{"compound": "FeRuF6", "space_group": "R-3", "method": "r2SCAN+rVV10", "formation energy with respect to competing phases [meV per atom]": 14}
{"compound": "Rb2Tl8S5", "space_group": "P1", "method": "r2SCAN+rVV10", "formation energy with respect to competing phases [meV per atom]": 25}
{"compound": "LiSc5S8", "space_group": "P-1", "method": "r²SCAN", "formation energy with respect to competing phases [meV per atom]": 6}
{"compound": "NiMnCr2O6", "space_group": "R3", "method": "r2SCAN+U", "formation energy with respect to competing phases [meV per atom]": 18}
{"compound": "AgInGeS4", "space_group": "I-4", "method": "r2SCAN+rVV10", "formation energy with respect to competing phases [meV per atom]": 9}
{"compound": "MnSiF6", "space_group": "P312", "method": "r2SCAN+U", "formation energy with respect to competing phases [meV per atom]": 13}
{"compound": "Pb2Bi2O4Te", "space_group": "I4/mmm", "method": "HSE06", "formation energy with respect to competing phases [meV per atom]": 35}
{"compound": "KNiCrF6", "space_group": "F-43m", "method": "r2SCAN+U", "formation energy with respect to competing phases [meV per atom]": 16}